Simulation summary

Q: What does r²SCAN give for Cd1 Hg1 S4 Zn2 (space group Aem2)?
A: The E$_{f}$ is -0.73 eV atom⁻¹.

Task: estimate the r²SCAN result for FeCo4Pt (space group P6/mmm).
Answer: E$_{f}$ -0.08 eV atom⁻¹

Q: What does GGA-PBEsol give for Y3O4Br (space group P4/mmm)?
A: The E$_{f}$ is -3.34 eV atom⁻¹.

In experiments on Mo3Ge (Pm-3n), the formation enthalpy is -21 kJ/mol.
Task: estimate the vdW-DF result for A15 Mo$_{3}$Ge.
Answer: E$_{f}$ -0.02 eV atom⁻¹

Task: estimate the TPSS result for Al2 Co4 Ta1 W1 (space group P4/mmm) (remark: doubtful).
Answer: E$_{f}$ -0.35 eV atom⁻¹

Task: estimate the SevenNet-0 (machine-learned potential) result for C2 Pt1 Tb1 (space group Amm2).
Answer: E$_{f}$ -0.35 eV atom⁻¹

Q: What does r2SCAN+SOC give for Ga5 Ru4 Zn1 (space group P4/mmm)?
A: The E$_{f}$ is -0.27 eV atom⁻¹.

Q: What does BLYP give for VRh3 (space group P63/mmc) (remark: doubtful: it includes the strain energy of another functional's geometry)?
A: The E$_{f}$ is -0.34 eV atom⁻¹.

Task: estimate the vdW-DF-C09 result for Ga3 Ni2 Y2 (space group C2/m) (remark: doubtful: it includes the strain energy of another functional's geometry).
Answer: E$_{f}$ -0.63 eV atom⁻¹

Task: estimate the r²SCAN result for Hg2 Se1 Sn2 Te3 (space group Cmmm).
Answer: E$_{f}$ -0.19 eV atom⁻¹

Q: What does PET-OMat-S (machine-learned potential) give for Al1 Tl8 (space group I4/mmm)?
A: The E$_{f}$ is 0.07 eV atom⁻¹.

Q: What does RPA@r2SCAN give for lithium thioantimonate (space group I4/mmm)?
A: The E$_{f}$ is -0.91 eV atom⁻¹.

Task: estimate the r²SCAN result for Ag2 Cu1 In2 Pt1 (space group P3m1).
Answer: E$_{f}$ -0.13 eV atom⁻¹

Task: estimate the PET-MAD-S 1.6 (machine-learned potential) result for Hg4 Se1 Te4 Zn1 (space group Cm).
Answer: E$_{f}$ -0.30 eV atom⁻¹

Task: estimate the LDA result for Cr2 Sb1 Te6 (space group P$\bar{3}$1m).
Answer: E$_{f}$ -0.07 eV atom⁻¹

Task: estimate the PET-OMat-S (machine-learned potential) result for Zr4Ir4Si3Ge (space group Pm).
Answer: E$_{f}$ -1.07 eV atom⁻¹